According to PBE, tetragonal Mn3Co3Pt2 in P4mm, #99 (+2% biaxial strain in the (001) plane, other dimensions held) (remark: not the ground state) has an electronic density of states near the Fermi level (within about 0.2 eV) of 0.821 states/eV per atom, a near-EF spin polarization of -41.85 %, a largest local magnetic moment (spin contribution) of 3.601 μ_B and a direction-averaged in-plane stress σip (positive for tension) of 5.559 GPa.
At the vdW-DF-cx level, trigonal TaWMoS6 in P3m1, #156 shows an electronic density of states near the Fermi level (within about 0.2 eV) of 0.266 states/eV per atom.
According to PBEsol, inverse perovskite Ti3InC has an electronic density of states near the Fermi level (within about 0.2 eV) of 0.672 states/eV per atom.
At the LDA level, rhombohedral tin telluride in R-3m, #166 (on the lattice of GeTe) (remark: doubtful) shows an electronic density of states near the Fermi level (within about 0.2 eV) of 0.124 states/eV per atom.
At the WC level, cubic Au4InP in F-43m, #216 (remark: doubtful) shows an electronic density of states near the Fermi level (within about 0.2 eV) of 0.390 states/eV per atom.
At the PBE level, rocksalt titanium nitride in Fm-3m, #225 (+2.4% biaxial strain in the (001) plane) shows an electronic density of states near the Fermi level (within about 0.2 eV) of 0.451 states/eV per atom, a mean carrier speed at the Fermi energy of 6.683 10⁵ m/s, an elastic strain energy of 19.52 meV/atom and a direction-averaged in-plane stress σip (positive for tension) of 12.96 GPa.
At the PBE level, tetragonal SrCo2Ge2 in I4/mmm, #139 shows an electronic density of states near the Fermi level (within about 0.2 eV) of 0.486 states/eV per atom.
At the PBEsol level, trigonal Ti2NbN3 in P-3m1, #164 (-1% biaxial strain in the (0001) plane) shows an electronic density of states near the Fermi level (within about 0.2 eV) of 0.450 states/eV per atom.
According to r²SCAN, NiCu in Pm-3m (remark: doubtful) has an electronic density of states near the Fermi level (within about 0.2 eV) of 1.132 states/eV per atom and a near-EF spin polarization of -72.23 %.
At the WC level, tetragonal HfTa2Nb2N5 in I4mm, #107 shows an electronic density of states near the Fermi level (within about 0.2 eV) of 0.356 states/eV per atom.
According to PBE, tetragonal CaAu2Si2 in I4/mmm, #139 has an electronic density of states near the Fermi level (within about 0.2 eV) of 0.289 states/eV per atom, a direction-averaged Drude plasma frequency of 5.545 eV, an ωp (basal plane) of 5.272 eV, an ωp ∥ c of 6.055 eV, a ρ × λ (directional average) of 14.73 10⁻¹⁶ Ω m² and a product of resistivity and electron mean free path in the ab plane of 16.14 10⁻¹⁶ Ω m².
According to r²SCAN, tetragonal calcium copper oxychloride in I4/mmm, #139 (+3.6% shear strain between [110] and [001]) has an electronic density of states near the Fermi level (within about 0.2 eV) of 0.116 states/eV per atom.
According to r²SCAN+rVV10, Ca4SnBi in P4mm (on the lattice of Ca4AlBi) has an electronic density of states near the Fermi level (within about 0.2 eV) of 0.692 states/eV per atom.
At the rSCAN level, cubic GdPt4In in F-43m, #216 (+1.5% biaxial strain in the (001) plane) shows an electronic density of states near the Fermi level (within about 0.2 eV) of 0.516 states/eV per atom, a near-EF spin polarization of 6.12 % and a largest local magnetic moment (spin contribution) of 6.786 μ_B.
According to LDA, rock-salt ZrN in Fm-3m (-0.75% uniaxial strain along [001]) has an electronic density of states near the Fermi level (within about 0.2 eV) of 0.324 states/eV per atom and a mean carrier speed at the Fermi energy of 10.37 10⁵ m/s.
At the PBE level, hexagonal FePtNi2 in P-6m2, #187 (-2.4% uniaxial strain along [1-100]) shows an electronic density of states near the Fermi level (within about 0.2 eV) of 1.038 states/eV per atom, a mean carrier speed at the Fermi energy of 3.069 10⁵ m/s, a near-EF spin polarization of -63.81 %, a largest local magnetic moment (spin contribution) of 2.707 μ_B, an elastic strain energy of 6.956 meV/atom and a uniaxial normal stress (compression negative) of -6.939 GPa.